[r2SCAN+rVV10 with HSE06 band edges] tetragonal AgAlS2 (101) covered by fcc Cu (111) (remark: this method failed a lab check: a barrier's change between two metals on one substrate): electron barrier = 1.31 eV, hole barrier = 1.89 eV
[r2SCAN+rVV10 with HSE06 band edges] orthorhombic CaZrO3 (001) covered by cubic ScAs (100) (remark: this method failed a lab check: a barrier's change between two metals on one substrate): electron barrier = 1.64 eV, hole barrier = 3.99 eV
[r2SCAN+rVV10 with HSE06 band edges] zircon-type HfSiO4 (101)–Tl (0001) interface: electron barrier = 3.25 eV
[r2SCAN+rVV10 with HSE06 band edges] ilmenite-type CaSnO3 (01-12) covered by fcc Au (110) (remark: this method failed a lab check: a barrier's change between two metals on one substrate): electron barrier = 1.71 eV, hole barrier = 3.09 eV
[r2SCAN with HSE06 band edges] TiSi2 on Cd2SeTe(110) (remark: this method failed a lab check: a barrier's change between two contacts on one III–V crystal; this method failed a lab check: a barrier's change between two nitrides or other such compounds on Si or Ge): electron barrier = -0.244 eV, hole barrier = 1.34 eV
[r2SCAN+rVV10 with HSE06 band edges] cubic Ca3SnO (110) covered by cubic TiIr3 (110) (remark: this method failed a lab check: a barrier's change between two metals on one substrate): electron barrier = 0.588 eV, hole barrier = -0.347 eV
[r2SCAN+rVV10 with HSE06 band edges] single-layer GaTe/HfTe2 interface (remark: this method failed a lab check: a barrier's change between two contacts, against spectra): electron barrier = 1.27 eV, hole barrier = 0.854 eV
[r2SCAN+rVV10 with HSE06 band edges] orthorhombic perovskite-type LaScO3 (001)–Sr (111) interface: electron barrier = 1.39 eV